Q: What does SG4 give for monoclinic CN₂Ti₃ (P2₁/m, no. 11)?
A: The electronic DOS in a window of about ±0.4 eV centered on the Fermi energy is 0.357 states/eV per atom.